DFT results

compound  space group  case  theory  remark  result
monoclinic In2Al3BAs6  Cm  -  DFT (PBEsol)  -  computed widest gap near the Fermi level 0.373 eV; computed gap between filled and empty levels 0.373 eV
orthorhombic RuPtNi3Al3  Amm2  -  r2SCAN meta-GGA  -  density of states within about 0.4 eV of the Fermi level 0.578 states/eV per atom
tetragonal Ti2CoGa (110)  P4/mmm  film thickness 5.9 Å  DFT (PBEsol)  -  work function 4.2 eV
copper sulfate  -  N on the O site (N_O) (1-fold site) in a sheet, 1 in every 16 substituted  SOGGA  not the ground state  net spin moment of the cell 3 μB; largest spin moment on one atom 0.524 μB
FrLuS2  -  (11-20) slab, thickness t ≈ 8 Å (ordered-cell indices), Cs substitution at the outermost Fr sites  DFT (PBEsol)  -  mean distance to the nearest neighbour 2.792 Å; height between the outermost atoms 6.844 Å; distance from a replaced site to the nearest atom of the rest of the film 3.701 Å
Ca2MgZnBi4  I-4m2  neutral Ca vacancy, 32-atom cell  r2SCAN meta-GGA  -  mean outward shift of the defect site's first shell of neighbours -0.039 Å; largest shift of a host atom 0.140 Å
monoclinic NbMo3S7Se  Pm  -  r2SCAN meta-GGA  doubtful  density of states within about 0.4 eV of the Fermi level 0.255 states/eV per atom
Pt2B  P63/mmc  -  rVV10  -  density of states within about 0.4 eV of the Fermi level 0.525 states/eV per atom